W (tungsten) (space group Im3̄m), surface step with line direction [1̄11] on the (211) plane, 1 ML high, unreconstructed by LDA on rescaled PBEsol geometries (remark: not checked against measurements; not converged with the slab's thickness or the k-mesh; not resolved from the numerical error) => inverse-square step repulsion constant A (A/w² contribution to the step energy per length at separation w) -463 meV Å
single Nb atom on freestanding monolayer 1H-WS₂ with one W and its six coordinating S atoms removed by rev-vdW-DF2 on r2SCAN+rVV10 geometries (remark: the same calculation in r2SCAN+rVV10 missed its lab check; includes a lasting relaxation of the sheet; the empty opening is metastable) => E_b at the lowest-energy site, relative to the free atom (positive = bound) 9.23 eV, energy at the top of the pass-through barrier, relative to the atom far from the sheet -8.98 eV, energy relative to an adatom on the pristine sheet at its deepest site -6.82 eV, energy change from an adatom on the pristine sheet to the transition state for crossing the sheet -6.57 eV
a-In–Ga–Zn–O with cation ratio In:Ga:Zn = 5:1:6, In atom (bonded to 6 O; 2.52 Å from the defect) at interstitial H (charge -1; as a hydroxyl; nearest metals Zn at 2.2 Å, Zn at 2.4 Å, In at 2.5 Å, Zn at 2.7 Å and In at 2.7 Å) by r2SCAN (remark: such values missed their lab check, which had only other elements; a learned potential made the glass; it may ionize in a larger cell; metals trap two of the electrons, and in HSE06 such forms are almost never as stable as charge +1) => ¹¹⁵In quadrupolar coupling constant C_Q 157 MHz, electric-field-gradient (EFG) asymmetry η 0.49
amorphous Ga-Zn oxide (Ga:Zn = 1:5), O atom (neighbours Zn at 1.84 Å (which has 4 O), Zn at 1.98 Å (4 O), Zn at 1.99 Å (4 O), Zn at 2.09 Å (4 O)), defect-free, quenched sample 5 by HSE06 ΔSCF on r2SCAN geometries (remark: not checked against measurements; a learned potential made the glass) => E_B(O 1s) − ⟨E_B(O 1s, defect-free film)⟩ -0.16 eV
reaction RuO(dmbd)* → Ru(dmbd)* + O* on Ru(10-11), dmbd: 2,3-dimethylbutadiene by RPBE//rev-vdW-DF2 => energy barrier for the surface reaction from the adsorbed initial state 0.04 eV
amorphous In-Ga-Zn oxide (In:Ga:Zn = 2:1:3), O atom (bonded to 1 In, 1 Ga and 2 Zn; to 2 In, 1 Ga and 2 Zn without the defect; 2.93 Å from the defect) at an O vacancy (charge 0; the missing O was bonded to 2 In and 1 Zn; nearest metals Zn at 1.3 Å, In at 2.1 Å, In at 2.2 Å, Ga at 2.9 Å and Ga at 3.0 Å) by r2SCAN (remark: such values missed their lab check; a learned potential made the glass) => NQCC C_Q for ¹⁷O 4.57 MHz, electric-field-gradient (EFG) asymmetry η 0.54
N2O adsorbed on Ge(100)-(2×1), with one OH and one H on each dimer, and every OH on the same side of the row, coverage 0.78 per nm², intact by RPBE-D3//r2SCAN+rVV10 (remark: not checked against measurements; at best metastable, as a reacted form is lower in r2SCAN+rVV10) => energy of adsorption, negative when adsorption is favorable -0.22 eV
surface reaction SiHF₃(a) → SiHF₂(a) + F(a) on the Si termination of HfSi(210) (unit cell axes b < c < a) by rev-vdW-DF2 (remark: this method missed its lab check) => energy barrier for the surface reaction from the adsorbed initial state 0.23 eV, E_TS − E(gas-phase reactant) -0.81 eV
CHOH on η2-CuAl(001), Al/Cu termination, axes chosen so that b < c < a by rev-vdW-DF2 => shortest interfacial C–Al bond, adsorbate C to surface Al 2.04 Å, shortest interfacial O–Al bond, adsorbate O to surface Al 2.00 Å, d(C–H) in the adsorbate 1.10 Å, d(C–O) in the adsorbate 1.55 Å, d(O–H) in the adsorbate 0.98 Å
intermediate of the gas-phase ligand exchange Rh(acac)(cod) + SiCl4 → Rh(cod)Cl + SiCl3OC(CH3)(CHC(CH3)(O)), singlet, with both the old and the new bonds; acac: acetylacetonate, cod: 1,5-cyclooctadiene by r2SCAN-D4//ωB97X-D3(BJ) (remark: not checked against measurements) => H_rel (298 K, separated reactants as zero) 31.7 kJ mol⁻¹
amorphous In-Ga mixed oxide with a molar In-to-Ga ratio of 1:1, In atom (with a share of the trapped electrons; neighbours O at 2.02, 2.09 and 2.23 Å; nearest metal Ga at 2.69 Å; 1.57 Å from the defect) at an O vacancy holding one H (charge -1; as H on metal; the missing O was bonded to 3 In and 1 Ga; nearest metals In at 1.6 Å, Ga at 1.7 Å, In at 2.4 Å, In at 2.4 Å and Ga at 3.6 Å) by r2SCAN (remark: such values missed their lab check, which had only other elements; a learned potential made the glass; metals trap two of the electrons, and in HSE06 such forms are almost never as stable as charge +1) => ¹¹⁵In quadrupolar coupling constant C_Q 373 MHz, electric-field-gradient (EFG) asymmetry η 0.77
Zn substituting for Ta in amorphous Ta₃₉Al₁₄N₄₇, averaged over sites by r2SCAN (remark: a learned potential made the glass) => atoms-in-molecules (AIM) charge on Zn 0.47 e, Bader region volume of the Zn atom 13.1 Å^3, magnetic moment of Zn 0 μB, d_min(Zn–X), X = any neighbouring atom 2.08 Å
adsorbate-free amorphous InGaZnO₄, band of the symmetric C-H stretch of CH3 bonded to Al (the lower in wavenumber of 2 such; one mode per cell) at the reacting site before the step AlMe2* → AlMe* + Me* (earlier: AlMe3 monomer dissociates at its bond to Me), A_cell = 1.2 nm² by r2SCAN+rVV10 (remark: one small patch, and a learned potential made the glass) => average bond length for the stretching mode 1.101 Å, Cartesian spring constant between the bonded atoms along the internuclear axis 28.5 eV/Å²
β-ZrF4(100), ligand transfer F* + Al(CH3)3 → CH3* + AlF(CH3)2, which hands CH3 to a top Zr atom (originally bonded to 6 F; already with 1 CH3 in place of as many F), 1.54 nm² cell by ωB97M-V//r2SCAN+rVV10 (remark: not checked against measurements; the product has a lower form) => ΔE_rxn from the most strongly bound state found to the separated products 2.18 eV
second transition state in the aqueous cleavage of the Si-O bond of Si(OH)2-O in the ring Si(OH)2O(SiH2O)2 (a cluster model of strained SiO2) by HF with HCl, 3 further explicit waters, etchant at 1 mol/L, its parts already together, associative path; at this point: H transfer by B3LYP-D4/C-PCM (remark: the vibrations don't confirm a saddle) => d(Si–O) for the bond to the leaving group 1.778 Å
amorphous Ga-Zn mixed oxide with a molar Ga-to-Zn ratio of 2:1, O atom (bonded to 1 Ga and 2 Zn; 3.52 Å from the defect) at an O vacancy with one H 3.0 Å away (charge -1; as H on metal; the missing O was bonded to 2 Ga and 2 Zn; the metals nearest to the vacant site are Ga at 1.1 Å, Ga at 1.7 Å, Zn at 2.5 Å, Ga at 3.2 Å and Zn at 3.4 Å) by r2SCAN (remark: such values missed their lab check; a learned potential made the glass; metals trap two of the electrons; includes a lasting rearrangement of the glass; the sign means little, as η is near 1) => NQCC C_Q for ¹⁷O -2.90 MHz, electric-field-gradient (EFG) asymmetry η 0.99
SiHCl2 adsorbed on Co/Si-terminated CoSi(100) precovered with 8.5 Cl per nm², 1.17 nm² cell by optB88-vdW//rev-vdW-DF2 (remark: the same calculation in rev-vdW-DF2 missed its lab check on clean surfaces; the surface itself rearranges) => E_f [HCl(g)/SiH₄(g)/H₂(g) reference] -0.95 eV
amorphous In-Zn mixed oxide with a molar In-to-Zn ratio of 1:2, O atom (bonded to 1 In and 3 Zn; 2.90 Å from the defect) (the lower in shift of 2 such) at an O vacancy holding two H (charge +2; as one H on metal and a hydroxyl; the missing O was bonded to 1 In and 3 Zn; nearest metals Zn at 1.9 Å, Zn at 2.0 Å, In at 2.2 Å, Zn at 2.2 Å and Zn at 2.8 Å) by r2SCAN (remark: not checked against measurements; a learned potential made the glass; without the cell's charged background, about 0.2 eV higher per unit of positive charge; with the core hole its sign may differ) => initial-state O 1s core-level binding energy shift relative to the O average in the defect-free film -0.07 eV, initial-state oxygen 1s core-electron binding energy minus that of the same atom without the defect 0.05 eV
bare monoclinic ZrO2(-111), C atom (in C2H5; bonded to 2 H and C, and to Zr of the surface; C-C 1.52 Å, C-surface Zr 2.27 Å) of the adsorbed product of the step ZnEt* → Zn* + Et* (earlier: ZnEt2 dissociates at its bond to Et), coverage 0.75 per nm² by HSE06 ΔSCF on r2SCAN+rVV10 geometries (remark: not checked against measurements; the product may have lower forms) => C 1s CLS referenced to C bonded to 3 H and C in the free ZnEt2 molecule -2.75 eV
hydrogen transfer to the surface (SiH₃N(CH₃)₂* → SiH₂N(CH₃)₂* + H*) on Si-terminated C54-TiSi₂(111) with an initial Cl adatom density of 10.3 nm⁻², lateral cell area: 1.36 nm² by harmonic transition-state theory on r2SCAN+rVV10//rev-vdW-DF2 (remark: the same calculation in rev-vdW-DF2 missed its lab check on clean surfaces' barriers; the layer has a lower arrangement that the search missed; the surface itself rearranges; counts from the reactant's rearranged layer; the top may be too high, as its layer is in a higher form than the reactant's; may include a further rebuilding of the surface; may be too fast, as any rise to the separated fragments isn't counted) => common logarithm of the reaction probability per surface collision from the gas phase at 300 °C, layer blocking not included -14.7
near-interface V_Si at SiO₂/4H-SiC(11̄00), 1.9 Å inside the 4H-SiC as measured from interface 1, site with 4 bonds to C by r2SCAN (remark: one site in one model; the defect moves or rebonds away from this site; its rebonding leaves an atom further out short of a bond; the same calculation in HSE06 missed its lab check) => (+2/+1) charge transition level above the VBM of 4H-SiC 0.68 eV
gaseous CrCp(NH2), name: amido(cyclopentadienyl)chromium by binary-encounter-Bethe (BEB) theory on G0W0 levels//ωB97X-D3(BJ) (remark: not checked against measurements) => electron-impact ionisation rate coefficient for Maxwellian electrons at kT = 2 eV 9.9e-16 m³/s, electron-impact ionisation rate coefficient for Maxwellian electrons at kT = 3 eV 6.1e-15 m³/s, electron-impact ionisation rate coefficient for Maxwellian electrons at kT = 5 eV 3.2e-14 m³/s, electron-impact ionisation rate coefficient for Maxwellian electrons at kT = 10 eV 1.5e-13 m³/s
w-aluminum nitride, K_Al defect, charge -1, spin 1/2, about Cs symmetry, nucleus: Al with 4 N at 1.87 to 1.90 Å, 4.48 Å from the atom with the most spin, mean of 2 alike by PBEsol on HSE06 geometries => spin density integrated over the atom's Voronoi cell 0.005 electrons
amorphous HfO₂ on an amorphous InGaZnO₄ substrate, O atom (bonded to 1 H at 1.01 Å, 2 In at 2.13 to 2.30 Å and 1 Hf at 2.49 Å; bonded to the added H; 1.1 Å into the amorphous InGaZnO4 from the interface) at Hf on Ga's site with added H (charge +2; 2.3 Å into the amorphous InGaZnO4 from the interface) in a stack by HSE06 ΔSCF (remark: atoms' shifts narrowly missed their lab check; one small model of the interface; includes a wider rearrangement of the stack) => O 1s binding energy shift with respect to the same atom without the defect 1.76 eV